the reactant complex of the gas-phase protolysis ScCl3 + (CH3)3CNH2 → Sc((CH3)3CNH)Cl2 + HCl (singlet) was studied in ωB97X-D3(BJ), where its Sc–Cl distance (bond broken in the reaction) equals 2.30 angstrom, its Mayer bond index of the Sc-Cl bond that the reaction cleaves equals 1.03, its H–N distance (bond broken in the reaction) equals 1.02 angstrom, its Mayer bond index of the H-N bond that the reaction cleaves equals 0.95, its Sc-N bond distance (bond that forms during the reaction) equals 2.24 angstrom and its Mayer bond order of the new Sc–N bond made by the reaction equals 0.43.
the ligand-exchange pathway from ScCl₃ + AlI₃ to ScCl₂I + AlClI₂ in the gas phase was studied in ωB97X-D3(BJ), where its distance between the Sc and Cl atoms of the reacting bond in the first reactant equals 2.27 angstrom, its Mayer's bond order for the reacting scandium-chlorine bond in the first-listed reactant equals 1.09, its q(Sc) (Hirshfeld, reactant 1) equals 0.70 e, its Al–I bond length (reacting bond, second reactant) equals 2.43 angstrom, its Mayer bond order (MBO) of the reactive Al–I bond in the second reactant equals 1.29 and its Hirshfeld charge of the aluminum atom in the second reactant equals 0.35 e.
Within ωB97X-D3(BJ), gaseous ScCl2(NHMe) (name: dichloro(methylamido)scandium) is found to have a center–ligand internuclear distance R(Sc–Cl) of 2.306 angstrom, a Sc–N distance of 1.933 angstrom, a ∠Cl–Sc–Cl of 129 degrees, a narrowest Cl–Sc–N angle of 115 degrees and a maximum Cl-Sc-N angle of 116 degrees.
gaseous ScCl3(NHMe2) (name: trichloro(dimethylamine)scandium) was studied in ωB97X-D3(BJ), where its center–ligand internuclear distance R(Sc–Cl) equals 2.304 angstrom, its Sc–N distance equals 2.226 angstrom, its smallest chlorine–scandium–chlorine angle equals 117 degrees, its maximum Cl-Sc-Cl angle equals 119 degrees, its narrowest Cl–Sc–N angle equals 98 degrees and its maximum Cl-Sc-N angle equals 99 degrees.
the ScCl₃···SiH₂Cl₂ precursor complex on the gas-phase silylation pathway to Sc(SiHCl₂)Cl₂ + HCl (singlet) was studied in ωB97X-D3(BJ), where its Sc–Cl distance (bond broken in the reaction) equals 2.30 angstrom, its Mayer bond index of the Sc-Cl bond that the reaction cleaves equals 0.97, its H–Si distance (bond broken in the reaction) equals 1.47 angstrom, its Mayer bond index of the H-Si bond that the reaction cleaves equals 0.95, its Sc-Si bond distance (bond that forms during the reaction) equals 3.53 angstrom and its Mayer bond order of the new Sc–Si bond made by the reaction equals 0.00.
the ligand-exchange pathway from ScCl₃ + AlH(CH₃)₂ to ScHCl₂ + Al(CH₃)₂Cl in the gas phase was studied in ωB97X-D3(BJ), where its distance between the Sc and Cl atoms of the reacting bond in the first reactant equals 2.27 angstrom, its Mayer's bond order for the reacting scandium-chlorine bond in the first-listed reactant equals 1.09, its q(Sc) (Hirshfeld, reactant 1) equals 0.70 e, its Al–H bond length (reacting bond, second reactant) equals 1.59 angstrom, its Mayer bond order (MBO) of the reactive Al–H bond in the second reactant equals 0.94 and its Hirshfeld charge of the aluminum atom in the second reactant equals 0.55 e.
Within ωB97X-D3(BJ), the insertion ScCl₃(g) + SiCl₂(g) → Sc(SiCl₃)Cl₂(g) is found to have a Sc–Cl distance in the product (broken bond) of 4.17 angstrom, a Mayer bond order of the broken Sc-Cl bond in the product of 0.03, a length of the new scandium–silicon bond in the reaction product of 2.62 angstrom, a Sc–Si Mayer bond order in the product (new bond) of 0.70, a length of the new silicon–chlorine bond in the reaction product of 2.04 angstrom and a Si–Cl Mayer bond order in the product (new bond) of 1.24.
gaseous ScCl3(PH3) was studied in PBE0-D3(BJ), where its R(Sc-Cl), central atom-ligand equals 2.291 angstrom, its R(Sc-P), central atom-ligand equals 2.719 angstrom, its IAO net atomic charge on the central scandium atom equals 1.17 e and its Q_Bader of the central Sc equals 1.96 e.
the product complex of the gas-phase ligand exchange ScCl3 + Al(N(CH3)2)3 → Sc(N(CH3)2)Cl2 + Al(N(CH3)2)2Cl (singlet) was studied in ωB97X-D3(BJ), where its Sc–Cl distance (bond broken in the reaction) equals 4.55 angstrom, its Mayer bond index of the Sc-Cl bond that the reaction cleaves equals 0.00, its Al–N distance (bond broken in the reaction) equals 1.95 angstrom, its Mayer bond index of the Al-N bond that the reaction cleaves equals 0.61, its Sc-N bond distance (bond that forms during the reaction) equals 2.13 angstrom and its Mayer bond order of the new Sc–N bond made by the reaction equals 0.60.